Calculated properties

We ran SevenNet-l3i5 (machine-learned potential) on Ni<sub>3</sub>Te<sub>2</sub>Se<sub>4</sub> (C2/m) and found that its energy of formation is -0.3 eV/atom.
When kagome-staircase V<sub>2</sub>Ni<sub>3</sub>O<sub>8</sub> is calculated with HSE06, the energy of formation is -2.0 eV/atom.
We ran LDA on NbGe (P213) (remark: doubtful: it includes the strain energy of another functional's geometry) and found that its energy of formation is -0.4 eV/atom.
We ran r²SCAN on Al<sub>9</sub>Ni<sub>5</sub>Co (R3) and found that its energy of formation is -0.6 eV/atom.
We ran PET-OMat-S+D3(BJ) (machine-learned potential) on TiCu<sub>2</sub>MgS<sub>4</sub> (I-4) and found that its energy of formation is -0.9 eV/atom.
We ran LAK on Ti3Pt4Si4 (Immm) (remark: doubtful: it includes the strain energy of another functional's geometry) and found that its energy of formation is -0.8 eV/atom.
When ScAsSe (Pnma) is calculated with r²SCAN+D3(BJ)-ATM, the energy of formation is -1.4 eV/atom.
When L12 PtFe<sub>3</sub> (Pm-3m) is calculated with r²SCAN, the energy of formation is -0.2 eV/atom.
When CoCrVNb (I4/mmm) is calculated with GGA-PBEsol, the energy of formation is 0.0 eV/atom.
We ran optB88-vdW on Ag<sub>2</sub>CaBaSeTeF<sub>2</sub> (Imm2) (remark: doubtful: it includes the strain energy of another functional's geometry) and found that its energy of formation is -2.2 eV/atom.
We ran LDA on Hg<sub>3</sub>SnS<sub>4</sub> (I-42m) and found that its energy of formation is -0.3 eV/atom.
We ran vdW-DF3-opt1 on Ba5Sr4Mg (P4/mmm) (remark: doubtful: it includes the strain energy of another functional's geometry) and found that its energy of formation is 0.0 eV/atom.